1. C [Fd-3m], Al on C's site next to O on C's site, charge 0, spin 1/2, about Cs symmetry, nucleus: C with 4 C at 1.53 to 1.55 Å, 2.34 Å from the atom with the most spin: r2SCAN on HSE06 geometries (remark: in a test radical the isotropic part was over 25% off the all-electron value) isotropic ¹³C hyperfine coupling a 31.7 MHz, axial ¹³C hyperfine coupling b (A∥ = a + 2b) 3.62 MHz